Simulation summary

a-HfO₂ (6.7 OH/nm²), reaction O-H* + SiPh(OMe)3 → O-SiPh(OMe)2* + MeOH (SiPh(OMe)3 = trimethoxy(phenyl)silane), 1.19 nm² periodic slab, gas held at 10 Pa by transition-state theory on HSE06-D3(BJ)//r²SCAN+rVV10 (remark: r2SCAN+rVV10 missed its lab check on sticking probabilities; one patch of a glass that a learned potential made; the saddle covers only part of the step) => log10 of the reverse rate constant in s⁻¹ (250 °C) 7.6, log10 of the reaction probability per collision (250 °C) 0.0
OH-covered wurtzite CoO(0001) (5.7 bridging OH/nm²) as a model for the native oxide on Co, reaction MoCl5 → MoCl4* + Cl* at a full inhibitor layer of acetylacetone (enol) (bound by Hacac + OH* → C5H7O2* + H2O; 2.8 per nm²), 1.40 nm² periodic slab, gas held at 10 Pa by transition-state theory on rev-vdW-DF2//r²SCAN+rVV10 (remark: not checked against measurements; a higher saddle may lie on the way; from a constrained structure, not a true saddle; its electronic state is in doubt; other bonds change too; this method nearly closes the oxide's gap; with estimated vibrations) => log10 of the reverse rate constant in s⁻¹ (400 °C) 8.8
Pt (111), bare, reaction MoF6 → MoF5* + F*, 1.07 nm² periodic slab, gas held at 10 Pa by transition-state theory on r²SCAN+rVV10 (remark: this method missed its lab check on sticking probabilities; a higher saddle may lie on the way; its electronic state is in doubt) => log10 of the reverse rate constant in s⁻¹ (250 °C) 11.2
Mo (110), bare, reaction C4H9S* → C4H9* + S* at a full inhibitor layer of butanethiol (bound by BuSH → C4H9S* + ½ H2; 5.9 per nm²), 1.54 nm² supercell by transition-state theory on rev-vdW-DF2//r²SCAN+rVV10 (remark: r2SCAN+rVV10 missed its lab check on layers' densities and losses; a structure isn't fully relaxed; the products may lie far above their lowest places) => log10 of the reverse rate constant in s⁻¹ (250 °C) 6.1
Cu2O(100) with 5.6 bridging OH per nm² (a model of copper's native oxide), reaction [C2H5O]* + Hf(NMe2)4 → NMe2* + [C2H5O]Hf(NMe2)3 (Hf(NMe2)4 = tetrakis(dimethylamido)hafnium) at a full inhibitor layer of ethanol (bound by EtOH + OH* → C2H5O* + H2O; 5.6 per nm²), 1.43 nm² cell, gas at 10 Pa by transition-state theory on optB88-vdW//r²SCAN+rVV10 (remark: not checked against measurements; a higher saddle may lie on the way; from a constrained structure, not a true saddle; in the adsorbed product the ligand only bridges to the surface; with estimated vibrations) => log10 of the reverse rate constant in s⁻¹ (250 °C) 10.4
TiN(111), with a full layer of O in the places of the next N, and H on one O in three, carrying the product of O-H* + RuO4 → O* and (RuO4·H)*, reaction RuO3(OH)* + H2 → RuHO2(OH)2*, 0.93 nm² periodic slab, gas held at 10 Pa by transition-state theory on optB88-vdW//r²SCAN+rVV10 (remark: not checked against measurements; the reference surface relaxed to a lower form) => log10 of the reverse rate constant in s⁻¹ (250 °C) 2.0
Ru (0001), bare, reaction Ru(PhEt)(Et-chd) → Ru(PhEt)* + Et-chd* (Ru(PhEt)(Et-chd) = (1-ethyl-1,4-cyclohexadiene)(ethylbenzene)ruthenium) at a full inhibitor layer of (dimethylamino)trimethylsilane (bound by SiMe3(NMe2) → SiC5H14N* + ½ H2; 1.9 per nm²), 1.57 nm² periodic slab, gas held at 10 Pa by transition-state theory on rev-vdW-DF2//r²SCAN+rVV10 (remark: not checked against measurements; a spectator ligand has slipped on or left its metal; from a constrained structure, not a true saddle; the inhibitors move aside, over an unknown barrier; with estimated vibrations) => log10 of the reverse rate constant in s⁻¹ (250 °C) -11.2
W (110), bare, reaction MoCl5 → MoCl4* + Cl* at a full inhibitor layer of butylphosphonic acid (bound by BuPO3H2 → PC4H10O3* + ½ H2; 5.4 per nm²), 1.48 nm² periodic slab, gas held at 10 Pa by transition-state theory on r²SCAN+rVV10 (remark: not checked against measurements; a product has no bond to the surface, and might desorb; an unconfirmed saddle; each molecule is taken to wait as the bound ion; other bonds change too; with estimated vibrations) => log10 of the reverse rate constant in s⁻¹ (400 °C) 7.7